* C8H8AgF3N4O3S in P-1: HSE calculated least direct gap 3.75 eV, calculated band gap with spin-orbit coupling 3.66 eV
* SnHfF₆ in P2/c: HSE calculated least direct gap 5.19 eV, calculated band gap with spin-orbit coupling 5.15 eV, calculated least direct gap with spin-orbit coupling 5.15 eV
* MoW₂Se₄S₂ in P3m1: HSE calculated least direct gap 1.15 eV, calculated band gap with spin-orbit coupling 0.83 eV, calculated least direct gap with spin-orbit coupling 0.83 eV
* MnHg₂RbCl₈ in P1̄: HSE calculated least direct gap 2.29 eV, calculated band gap with spin-orbit coupling 2.18 eV
* Ba2CdBi2 in Cmc21: r2SCAN+rVV10 calculated least direct gap 0.33 eV, calculated band gap with spin-orbit coupling 0.00 eV
* C₁₂H₈CuMo₃N₄O₁₁ in P1̄: HSE calculated least direct gap 3.75 eV
* Ta₃Bi₇O₁₈ in P1: HSE calculated least direct gap 3.89 eV, calculated band gap with spin-orbit coupling 3.33 eV
* C₈H₁₁Cl₂N₃O₄ in P1̄: r2SCAN+rVV10 calculated least direct gap 3.89 eV
* NaLi2InCl6 in R3: HSE calculated least direct gap 5.15 eV, calculated band gap with spin-orbit coupling 5.10 eV
* WTl₂Cl₈ in C2/m: HSE calculated least direct gap 0.42 eV, calculated band gap with spin-orbit coupling 0.33 eV, calculated least direct gap with spin-orbit coupling 0.35 eV
* Cr₃Mg₂LuS₈ in R3̄m: HSE calculated least direct gap 2.78 eV
* NpCuCsS₃ in Cmcm: HSE calculated least direct gap 2.07 eV
* VPO₄Cl in C2/c: HSE calculated least direct gap 2.70 eV
* CsDyTe4 in P4/nbm: HSE (remark: 4f levels left out) calculated least direct gap 1.48 eV, calculated band gap with spin-orbit coupling 0.64 eV, calculated least direct gap with spin-orbit coupling 1.42 eV
* C₁₂H₁₅N₃O₄ in P1: HSE calculated least direct gap 3.87 eV, calculated band gap with spin-orbit coupling 3.82 eV
* VThO₄Cl in C2/m: HSE calculated least direct gap 4.22 eV, calculated band gap with spin-orbit coupling 4.00 eV, calculated least direct gap with spin-orbit coupling 4.21 eV